| Compound | System | Functional | Remark | Result |
|---|---|---|---|---|
| low-density amorphous structure of InGaZnO4 at 5.53 grams per cubic centimetre | O atom (bonded to 3 Ga; 2.42 Å from the defect) at an O vacancy holding two H (charge 0; as two H on metals; the missing O was bonded to 1 In, 1 Ga and 1 Zn; nearest metals Zn at 2.6 Å, In at 2.6 Å, Ga at 2.7 Å, Zn at 2.9 Å and Zn at 3.2 Å) | HSE06 on r2SCAN geometries | such values missed their lab check; a learned potential made the glass; the sign means little, as η is near 1 | ¹⁷O C_Q 4.72 MHz |
| the aqueous conversion of [Mg(OH)(H2O)5]⁺ (octahedral, singlet) to [Mg(OH)(H2O)4]⁺ (trigonal bipyramidal, singlet) | balanced by liquid water | ωB97M-V/SMD//B3LYP-D4 with no outer waters | not checked against measurements | standard Gibbs energy change at 25 °C 9.8 kJ/mol |